Computed values

| Crystal | Symmetry | Functional | Result |
|---|---|---|---|
| Ce2PaO4Se | P4/mmm, No. 123 | r²SCAN+U | per-atom electron population of the occupied Pa(5f) states 1.7; band center ε_5f − EF of occupied Pa states -2.73 eV; per-atom electron population of the occupied O(2p) states 4.7; band center ε_2p − EF of occupied O states -5.67 eV; per-atom electron population of the occupied Se(4p) states 4.8; band center ε_4p − EF of occupied Se states -3.96 eV |
| Ce2NpHfN6 | P21/c, No. 14 | r2SCAN | per-atom electron population of the occupied Ce(5d) states 1.7; centroid of the occupied Ce 5d PDOS (E_VBM = 0) -2.74 eV; per-atom electron population of the occupied Ce(4f) states 0.9; centroid of the occupied Ce 4f PDOS (E_VBM = 0) -1.27 eV; per-atom electron population of the occupied Np(6d) states 1.8; centroid of the occupied Np 6d PDOS (E_VBM = 0) -3.16 eV |
| double perovskite Tb2NiMnO6 | - | r²SCAN+U | per-atom electron population of the occupied Tb(5d) states 1.2; centroid of the occupied Tb 5d PDOS (E_VBM = 0) -3.27 eV; per-atom electron population of the occupied Ni(3d) states 8.2; centroid of the occupied Ni 3d PDOS (E_VBM = 0) -2.80 eV; per-atom electron population of the occupied Mn(3d) states 4.8; centroid of the occupied Mn 3d PDOS (E_VBM = 0) -4.01 eV |
| HoV6Sn6 | P6/mmm | r2SCAN | per-atom electron population of the occupied Sn(5p) states 2.9; band center ε_5p − EF of occupied Sn states -2.99 eV |